Calculated properties

| formula | space group | case | theory | remark | result |
|---|---|---|---|---|---|
| S_Al at the (101)[010] symmetric tilt grain boundary in θ-CuAl$_2$ | - | substituting for Al 1.5 Å from the boundary plane, one solute atom per 0.92 nm² | r2SCAN | not checked against measurements; a lower structure of the clean boundary exists; the solute relaxes over 1 Å off that site | E$_{seg}$ vs. substitutional solute in bulk CuAl$_2$ (E$_{seg}$ < 0: segregation favored) -0.19 eV |
| the reaction Nb(N(CH3)2)* + H* → Nb* + HN(CH3)2* on Si-terminated NbSi2(10-12) | - | - | rev-vdW-DF2 | this method missed its lab check | barrier height from the separately adsorbed reactants 1.81 eV |
| Ge3≡Ge• dangling bond near the Al$_2$O$_3$/Ge(001) interface | - | 0.5 Å into the Ge from interface 2, the lower (001) face of Ge against Al2O3, Fermi level at the VBM of Ge, against H2 molecules | r2SCAN | one site in one model; not checked against measurements | defect formation energy from the H-passivated site, charge state 0 0.67 eV; defect formation energy from the H-passivated site, charge state -1 0.55 eV |
| gas-phase dissociative ionization e⁻ + Sn(OH)(dmap) → Sn(dmap)⁺ + OH + 2 e⁻ | - | dmap: 1-dimethylamino-2-propoxo | ωB97M-V//ωB97X-D3(BJ) | not checked against measurements | E$_{th}$ (thermochemical, 0 K) 9.52 eV |
| reaction Zn(C2H5)(dmap)* → Zn(C2H5)* + dmap* on Cu(111) | - | dmap: 1-dimethylamino-2-propoxide | RPBE//rev-vdW-DF2 | this method puts whole depositions too far uphill | reaction energy E$_{rxn}$, non-interacting separate adsorbates -0.08 eV |
| isolated yttrium atom on a free-standing hexagonal BN monolayer with a quadruple vacancy, formed by removing one N atom and the three atoms bonded to it | - | where it lands | r²SCAN+rVV10 | this method missed its lab check | out-of-plane distance from the center plane of the sheet 0.04 Å |
| SiH(NMe2)3 adsorbed on fluorinated monoclinic HfO2(-111), with 18.3 F per nm² | - | coverage 0.76 per nm², intact | HSE06-D3//r²SCAN+rVV10 | not checked against measurements; the surface is metastable, as it has a lower form; a bond of the surface opens | E$_{ads}$ (negative for stable adsorption) -1.87 eV |
| InGaZnO$_4$ | P2/m, monoclinic | missing Ga atom complexed with substitutional Hf on the In site (VGa–HfIn), Ga and Zn ordered in rows, charge -2, on the In site with 6 O at 2.15 to 2.21 Å | r2SCAN | such values missed their lab check | ΔE$_B$(O 1s) w.r.t. perfect bulk (initial-state approx., 1 atom, 3.3 Å from defect center) -0.76 eV; ΔE$_B$(O 1s) w.r.t. perfect bulk (initial-state approx., 1 atom, 3.9 Å from defect center) -0.57 eV; ΔE$_B$(O 1s) w.r.t. perfect bulk (initial-state approx., 1 atom, 4.0 Å from defect center) -1.24 eV; ΔE$_B$(O 1s) w.r.t. perfect bulk (initial-state approx., 1 atom, 5.5 Å from defect center) -1.05 eV |
| amorphous In-Ga-Zn oxide (In:Ga:Zn = 1:3:2) | - | O atom (bonded to 3 Ga and 1 Zn; 2.67 Å from the defect) at an O vacancy holding one H (charge -1; as H on metal; the missing O was bonded to 1 Ga and 3 Zn; nearest metals Ga at 1.6 Å, Zn at 1.6 Å, Ga at 2.0 Å, Ga at 3.2 Å and Ga at 3.3 Å) | r2SCAN | such values missed their lab check; a learned potential made the glass; it may ionize in a larger cell; metals trap two of the electrons, and in HSE06 such forms are almost never as stable as charge +1 | ¹⁷O C_Q -2.26 MHz; asymmetry parameter η of the electric field gradient tensor 0.53 |
| the gas-phase silylation ZnCl2 + Si2H6 → Zn(SiH3)Cl + SiH3Cl | - | - | transition-state theory with Eckart tunneling on PW6B95-D3(BJ)//ωB97X-D3(BJ) | not checked against measurements | common logarithm of the high-pressure limiting rate coefficient in cm³ molecule⁻¹ s⁻¹ at 100 °C -28.3; common logarithm of the high-pressure limiting rate coefficient in cm³ molecule⁻¹ s⁻¹ at 200 °C -25.1; common logarithm of the high-pressure limiting rate coefficient in cm³ molecule⁻¹ s⁻¹ at 300 °C -23.0; common logarithm of the high-pressure limiting rate coefficient in cm³ molecule⁻¹ s⁻¹ at 400 °C -21.4 |
| m-ZrO$_2$ | - | substitutional Ni on the Zr site (NiZr), in its lowest form at each charge | r2SCAN | the supercell may bias an open shell's anisotropy; not checked against measurements | linear strain dependence of the formation energy under in-plane biaxial tension on (001), defect charge -1, Fermi level pinned at the valence band edge 73 meV/%; strain coefficient of the formation energy for uniaxial stress along [100], tension positive, charge state q = -1, E$_F$ = VBM -28 meV/% |
| the reaction C2H5* → C2H4* + H* on Al-terminated RuAl(100) | - | - | harmonic transition-state theory on RPBE//rev-vdW-DF2 | - | base-10 logarithm of the forward reaction rate constant in s⁻¹ at 200 °C 0.7; base-10 logarithm of the forward reaction rate constant in s⁻¹ at 300 °C 2.9; base-10 logarithm of the forward reaction rate constant in s⁻¹ at 400 °C 4.4; log10 of the backward rate constant in site⁻¹ s⁻¹ at 300 °C and unit coverages 6.7 |